{"formula": "Ni2GaAs", "sg": "Pmn21", "case": "(100) surface, 5.2 Å film", "xc": "LDA", "surface formation energy [J/m^2]": 1.74}
{"formula": "Ni3Sn(100)", "sg": "Pmmn", "case": "10.5 Å thick film", "xc": "PBE", "remark": "doubtful: it includes the strain energy of another functional's geometry", "surface formation energy [J/m^2]": 1.26}
{"formula": "GeSiO4", "sg": "C2221", "case": "(110) surface, 5.0 Å film", "xc": "PBEsol", "surface formation energy [J/m^2]": 0.57}
{"formula": "C2SiW(11-20)", "sg": "P6_3mc", "case": "6.2 Å thick film", "xc": "PET-OMat-S (machine-learned potential)", "surface formation energy [J/m^2]": 1.95}
{"formula": "Au5Li2(100)", "sg": "C2/m", "case": "9.4 Å thick film", "xc": "PBEsol", "surface formation energy [J/m^2]": 0.79}
{"formula": "Pb2STe", "sg": "P3m1", "case": "(11-20) surface, 6.5 Å film", "xc": "MACE-MPA-0 (machine-learned potential)", "surface formation energy [J/m^2]": 0.32}
{"formula": "ordered Cd0.25Zn0.75S(010)", "sg": "Amm2", "case": "9.3 Å thick film", "xc": "PET-MAD-S 1.6 (machine-learned potential)", "surface formation energy [J/m^2]": 1.43}
{"formula": "ordered Ga0.8Al0.2N(100)", "sg": "I-4", "case": "3.5 Å thick film", "xc": "PET-MAD-S 1.6 (machine-learned potential)", "surface formation energy [J/m^2]": 3.11}
{"formula": "GaIn2P3(100)", "sg": "Imm2", "case": "4.0 Å thick film", "xc": "PET-OMAD-S (machine-learned potential)", "surface formation energy [J/m^2]": 0.61}
{"formula": "GaSe(11-20)", "sg": "P6_3/mmc", "case": "9.6 Å thick film", "xc": "PET-MAD-S 1.6 (machine-learned potential)", "surface formation energy [J/m^2]": 0.20}
{"formula": "Heusler Ag2LiSn(110)", "sg": "Fm-3m", "case": "4.6 Å thick film", "xc": "PBE+D2", "remark": "doubtful: it includes the strain energy of another functional's geometry", "surface formation energy [J/m^2]": 1.23}
{"formula": "IScSe2Sn(100)", "sg": "I-4m2", "case": "9.0 Å thick film", "xc": "PW91", "remark": "doubtful: it includes the strain energy of another functional's geometry", "surface formation energy [J/m^2]": 0.16}
{"formula": "ordered In0.25Al0.75As(100)", "sg": "I4/mmm", "case": "10.7 Å thick film", "xc": "MACE-MPA-0 (machine-learned potential)", "surface formation energy [J/m^2]": 0.24}
{"formula": "Cu3Pt(010)", "sg": "C2/m", "case": "6.8 Å thick film", "xc": "MEAM (force field)", "surface formation energy [J/m^2]": 1.70}
{"formula": "C54 Si2Ti(010)", "sg": "Fddd", "case": "8.3 Å thick film", "xc": "LDA", "surface formation energy [J/m^2]": 2.27}
{"formula": "zincblende InSb(110)", "sg": "F-43m", "case": "4.7 Å thick film", "xc": "r2SCAN", "remark": "doubtful: it includes the strain energy of another functional's geometry", "surface formation energy [J/m^2]": 0.37}
{"formula": "AlMoTi2(110)", "sg": "Fm-3m", "case": "6.7 Å thick film", "xc": "EAM (force field)", "surface formation energy [J/m^2]": 1.36}
{"formula": "FeSTe(100)", "sg": "Pmn2_1", "case": "7.2 Å thick film", "xc": "AM05", "remark": "doubtful", "surface formation energy [J/m^2]": 1.06}
{"formula": "B1 BiY(110)", "case": "8.8 Å thick film", "xc": "PET-OMat-S (machine-learned potential)", "surface formation energy [J/m^2]": 0.87}
{"formula": "CoCuNi(100)", "sg": "Imm2", "case": "4.9 Å thick film", "xc": "PBEsol", "surface formation energy [J/m^2]": 2.48}
{"formula": "ordered Ta0.5Nb0.5P2(010)", "sg": "Cm", "case": "9.7 Å thick film", "xc": "PW91", "remark": "doubtful: it includes the strain energy of another functional's geometry", "surface formation energy [J/m^2]": 1.93}
{"formula": "ZrSi2-type HfSi2(110)", "case": "3.6 Å thick film", "xc": "PET-OMAD-S (machine-learned potential)", "surface formation energy [J/m^2]": 2.07}
{"formula": "Al2CoRu(110)", "sg": "Fm-3m", "case": "4.1 Å thick film", "xc": "MACE-MPA-0 (machine-learned potential)", "surface formation energy [J/m^2]": 2.16}
{"formula": "antifluorite K2S(111)", "case": "4.3 Å thick film", "xc": "CHGNet 0.3.0 (machine-learned potential)", "surface formation energy [J/m^2]": 0.12}